Simulation summary

| compound | space group | functional | per-atom electron population of the occupied Cl(3p) states | chlorine 3p band centre (filled states only, valence band top at zero) [eV] |
|---|---|---|---|---|
| C21H16Cl2O | C2/c | r²SCAN+rVV10 | 5.1 | -3.70 |